Formula, System, Functional, Remark, Result
amorphous In-Zn oxide (In:Zn = 5:1), "O atom (bonded to 3 In; 3.21 Å from the defect) at an O vacancy with one H 4.1 Å away (charge +1; as H on metal; the missing O was bonded to 4 In; the metals nearest to the vacant site are In at 2.2 Å, In at 2.3 Å, In at 2.5 Å, In at 2.7 Å and Zn at 2.9 Å)", HSE06 on r²SCAN geometries, such values missed their lab check; a learned potential made the glass, C_Q (e²qQ/h) of ¹⁷O 5.08 MHz
amorphous indium gallium oxide with an atomic In:Ga ratio of 2:1, "O atom (bonded to 3 In and 1 Ga; 3.90 Å from the defect) at interstitial H (charge -1; as H on metal; nearest metals In at 1.8 Å, In at 2.0 Å, In at 3.0 Å, In at 3.4 Å and Ga at 3.5 Å)", HSE06 on r²SCAN geometries, such values missed their lab check; a learned potential made the glass; usually not the lowest form at this charge; includes a lasting rearrangement of the glass, C_Q (e²qQ/h) of ¹⁷O -3.28 MHz
amorphous gallium zinc oxide with an atomic Ga:Zn ratio of 1:5, "O atom (bonded to 1 Ga and 3 Zn; 3.52 Å from the defect) at an O vacancy (charge 0; the missing O was bonded to 4 Zn; nearest metals Zn at 1.5 Å, Zn at 1.8 Å, Zn at 1.9 Å, Zn at 2.5 Å and Zn at 3.3 Å)", r²SCAN, such values missed their lab check; a learned potential made the glass, C_Q (e²qQ/h) of ¹⁷O 3.12 MHz; quadrupole asymmetry parameter η 0.69
amorphous gallium zinc oxide with an atomic Ga:Zn ratio of 1:1, "O atom (bonded to 2 Ga and 1 Zn; 2.98 Å from the defect) at an O vacancy (charge +2; the missing O was bonded to 1 Ga and 2 Zn; nearest metals Ga at 2.3 Å, Zn at 2.4 Å, Zn at 2.9 Å, Ga at 2.9 Å and Ga at 3.1 Å)", HSE06 on r²SCAN geometries, such values missed their lab check; a learned potential made the glass, C_Q (e²qQ/h) of ¹⁷O 5.11 MHz
amorphous oxide with a metal composition of In:Ga:Zn = 2:1:2, "O atom (bonded to 2 In, 1 Ga and 1 Zn; 3.31 Å from the defect) at interstitial H (charge -1; as a hydroxyl; nearest metals Zn at 2.4 Å, Zn at 2.5 Å, In at 2.7 Å, In at 2.9 Å and In at 3.0 Å)", HSE06 on r²SCAN geometries, "such values missed their lab check; a learned potential made the glass; it may ionize in a larger cell; metals trap two of the electrons, and in HSE06 such forms are almost never as stable as charge +1; includes a lasting rearrangement of the glass", C_Q (e²qQ/h) of ¹⁷O -3.78 MHz
amorphous oxide with a metal composition of In:Ga:Zn = 1:4:1, "O atom (bonded to 3 Ga at 1.82 to 1.98 Å), sample 3, generated by quenching, no defect introduced", r²SCAN, such values missed their lab check; a learned potential made the glass, C_Q (e²qQ/h) of ¹⁷O 5.00 MHz; quadrupole asymmetry parameter η 0.56
amorphous gallium zinc oxide with an atomic Ga:Zn ratio of 5:1, "O atom (bonded to 3 Ga; 3.49 Å from the defect) at an O vacancy with two H 2.7 and 4.2 Å away (charge +2; as one H on metal and a hydroxyl; the missing O was bonded to 3 Ga; the metals nearest to the vacant site are Ga at 2.0 Å, Ga at 2.1 Å, Ga at 2.4 Å, Ga at 2.8 Å and Ga at 3.4 Å)", r²SCAN, such values missed their lab check; a learned potential made the glass, C_Q (e²qQ/h) of ¹⁷O 5.46 MHz; quadrupole asymmetry parameter η 0.28
amorphous In-Ga oxide (In:Ga = 1:2), "O atom (bonded to 1 In and 2 Ga; 2.81 Å from the defect) at an O vacancy holding one H (charge -1; as H on metal; the missing O was bonded to 3 Ga; nearest metals Ga at 1.9 Å, Ga at 2.1 Å, Ga at 2.4 Å, Ga at 2.7 Å and Ga at 3.4 Å)", LAK on r²SCAN geometries, "such values missed their lab check; a learned potential made the glass; it may ionize in a larger cell; metals trap two of the electrons, and in HSE06 such forms are almost never as stable as charge +1", C_Q (e²qQ/h) of ¹⁷O 5.02 MHz